PBEsol predicts that FeCo₃ (space group Pmm2, orthorhombic) (under biaxial strain of +0.5% in the (001) plane) has a cell parameter a of 2.479 Å, a cell length b of 4.068 Å, a c of 4.250 Å, a mass per unit volume of 9.012 g/cm3, an average distance from each atom to its closest neighbor of 2.453 Å and a smallest first-neighbour distance of cobalt of 2.446 Å.
PBEsol predicts that CoFeC₄ (space group R-3m, rhombohedral) has a cell volume per atom of 7.7 A^3/atom.
PBE predicts that Fe₃Al₃Se₄O₄ (space group R3m, rhombohedral) has a net spin moment of 0.66 μ_B/atom.
r2SCAN gives Ba2ZrTiO6 (space group P4/mmm) (+3% uniaxial strain along [001], other dimensions held) (remark: doubtful) a reciprocal of the direction-averaged inverse hole effective mass of 1.353 m_0.